Simulation summary

Compound & Symmetry & Case & Functional & Reflectance at 589 nm [%] & Refractive index at 589 nm & Extinction coefficient at 589 nm & Refractive index at 193 nm & Extinction coefficient at 193 nm \\
\hline
Ag$_2$BaAs$_2$ & I4/mmm, tetragonal & +0.8% uniaxial strain along [001] & DFT-PBEsol & 38.59 & 2.703 & 1.974 & 1.378 & 1.845 \\
TaW2Al5 & P4/mmm & - & TPSS & 56.37 & 4.046 & 3.410 & 2.068 & 2.784 \\
Fe$_5$Ta$_3$ & Cmmm, orthorhombic & - & DFT-PBEsol & 59.99 & 4.650 & 3.816 & 1.202 & 2.837 \\
CrNb$_3$C$_2$N$_2$ & P3m1, trigonal & on the lattice of Nb3MoC2N2 & DFT-PBEsol & 49.06 & 3.668 & 2.648 & 1.932 & 2.283 \\